DFT results

## manganese chloride (R-3m)
r²SCAN+U+rVV10 results
net magnetisation M of the isolated layer: 5 μB per formula unit
vertical distance between the top and bottom atoms of a layer: 2.79 Å
relaxation strain of the exfoliated layer: 0.0 %
interlayer spacing in the crystal: 5.81 Å
shortest interlayer contact: 3.70 Å

## SnGeTe2 (R3m), tellurium antisite on the tin site, growth conditions giving the lowest defect formation energy
r²SCAN+rVV10 with HSE06 band edges results
remark: further charges may be stable
defect formation energy E^f for a mid-gap Fermi level: 0.17 eV

## LaGa2Al2 (I4/mmm), (0 0 1) face, half a layer of La termination above Ga
r²SCAN results
E_surf: 1.04 J m-2

## chromium(III) bromide (R-3), (0001) face, 3 Br termination above 2 Cr
r²SCAN+U+rVV10 results
cleavage energy: 14.6 meV/Å²
isotropic surface stress f (tensile positive): 0.0 N/m

## Ruddlesden-Popper Sr3Fe2O7, (1 0 3) face, O termination above half a layer of Sr and FeO
r²SCAN results
out-of-plane displacement of outer oxygen atoms (positive away from the slab centre): -0.24 Å

## Ni3Sn-type MoRh3, (0001) face, MoRh3 termination above MoRh3
r²SCAN results
work function Φ: 5.19 eV

## Ag(AsF6)F (Pnma), (0 1 1) face, F termination above F, from the bulk band edges
HSE06 results
E_vac − E_VBM: 11.01 eV

## Zn3(BO3)2 (P-1), (001) surface, ending in O over ZnB, from the bulk band edges
r²SCAN results
EA: 3.80 eV